Computed values

| formula | symmetry | case | method | remark | result |
|---|---|---|---|---|---|
| ordered Ta0.25Nb0.75W | Pmmm | Mo_{W} (next to 8 Nb), 12.5% Mo | r²SCAN+SOC | - | N(E) within ~0.4 eV of E_F 0.685 states/eV per atom |
| Cu3AgCa2P4 | P-4m2 | - | PBEsol+D3(BJ) | - | N(E) within ~0.4 eV of E_F 0.286 states/eV per atom |
| ordered Hf0.25Ti1.75TaFe | C2/m | - | r2SCAN | - | N(E) within ~0.4 eV of E_F 0.993 states/eV per atom; DOS spin polarization near E_F -1.53 %; maximum site-projected spin moment 1.459 μB; alloy formation enthalpy from the I4/mmm parent compounds Ti2TaFe and Hf2TaFe 8.422 meV per atom |
| Sc8Ru2ZnCu | I4/mmm | - | r²SCAN-L | - | N(E) within ~0.4 eV of E_F 0.988 states/eV per atom |
| BiPtBaO6 | P312 | F_{O}, 1 in 18 | r²SCAN+SOC | - | N(E) within ~0.4 eV of E_F 0.419 states/eV per atom |
| WC-type NbN | P-6m2 | Ru substituting for Nb, 1 in 18 | r²SCAN+SOC | - | N(E) within ~0.4 eV of E_F 0.145 states/eV per atom |
| Zr4TaNb3N8 | Amm2 | S substituting for N (next to 3 Nb, 1 Ta and 2 Zr), 1 in 16 | PBEsol | - | N(E) within ~0.4 eV of E_F 0.396 states/eV per atom |
| Ti2Nb3Ge3 | P63/mcm | V substituting for Ti, 1 in 8 | HISS | doubtful: the cells may differ in a second way, such as a distortion that only some of them made, so their differences needn't come from the stated change | N(E) within ~0.4 eV of E_F 0.493 states/eV per atom |
| Mg2RhGa | P63/mmc | neutral Ga-on-Rh antisite, 32-atom cell | r2SCAN | - | N(E) within ~0.4 eV of E_F 0.410 states/eV per atom |
| Ni3Nb2Si | R-3m | - | MS-B86bl | - | N(E) within ~0.4 eV of E_F 1.184 states/eV per atom |
| MoSi2 | Pnma | Al substituting for Si (10-fold site), 1 in 16 | vdW-DF2 | - | N(E) within ~0.4 eV of E_F 0.205 states/eV per atom |
| UAs | Fm-3m | Zn_{As}, 1 in 16 | PBEsol | - | N(E) within ~0.4 eV of E_F 2.909 states/eV per atom; DOS spin polarization near E_F 69.17 %; maximum site-projected spin moment 1.879 μB |
| Au2Ag7 | C2/m | - | HSE06 | - | N(E) within ~0.4 eV of E_F 0.217 states/eV per atom |
| AlTaNbW5 | Pm | - | MS1 | - | N(E) within ~0.4 eV of E_F 0.638 states/eV per atom |
| Fe2CoGe | F-43m | - | SCAN | - | N(E) within ~0.4 eV of E_F 0.642 states/eV per atom; DOS spin polarization near E_F -29.56 %; maximum site-projected spin moment 2.792 μB |
| ordered Ta1.5Nb0.5WRu | Pmm2 | V_{Ta}[0] (site 2 of 3), 32-atom cell | HLE17 | - | N(E) within ~0.4 eV of E_F 0.666 states/eV per atom |
| GaIn2Al2Pt | P-4m2 | - | HISS | - | N(E) within ~0.4 eV of E_F 0.246 states/eV per atom; alloy formation enthalpy from the P4/mmm parent compounds PtAl4Ga and PtIn4Ga 67.09 meV per atom |
| NiPdFeMn | P3m1 | Pt_{Ni}, 11.1% Pt | PBEsol | doubtful | N(E) within ~0.4 eV of E_F 1.165 states/eV per atom; DOS spin polarization near E_F 1.62 %; total magnetic moment per cell 2.704 μB; maximum site-projected spin moment 1.793 μB |
| A15 PtTi3 | - | Ir_{Pt}, 1 in 8 | rVV10 | - | N(E) within ~0.4 eV of E_F 1.277 states/eV per atom |
| YPtAu2 | I-4m2 | neutral Pt interstitial, 36-atom cell | HSE12 | - | N(E) within ~0.4 eV of E_F 0.254 states/eV per atom |
| Pd2PtTe6 | P-3m1 | V_{Pt}[0], 36-atom cell | r2SCAN | - | N(E) within ~0.4 eV of E_F 0.428 states/eV per atom |
| SrFe2PAs | I4mm | neutral Fe vacancy, 25-atom cell | HISS | - | N(E) within ~0.4 eV of E_F 0.253 states/eV per atom |
| V8NbHf3 | Cm | - | HSE06 | - | N(E) within ~0.4 eV of E_F 1.401 states/eV per atom |
| TaNb4TiC6 | P1 | V_{Nb}[0] (site 4 of 4), 36-atom cell | LDA | - | N(E) within ~0.4 eV of E_F 0.309 states/eV per atom |